{"compound": "oxygen-vacancy–nitrogen complex near the interface of o-Hf0.5Zr0.5O2(100) grown on a-Al2O3", "system": "d_int = 0.0 Å (in a-Al2O3, from interface #1)", "method": "DFT (r2SCAN)", "remark": "one site in one model; a metastable level in HSE06; the glass itself may hold the carrier; includes a wider rearrangement of the stack; the same calculation in HSE06 missed its lab check", "Fermi energy, from the orthorhombic Hf0.5Zr0.5O2 VBM, at which charge states +4 and +3 are equally stable [eV]": 0.74}